DFT results

WC gives the (11-20) surface of Sc3InN4 (R-3m) (4.8 Å film) a calculated band-gap energy of 0.0 eV. r2SCAN+SOC predicts that a (111)-oriented surface of L12 Ag3In (12.2 Å film) has a calculated band-gap energy of 0.0 eV.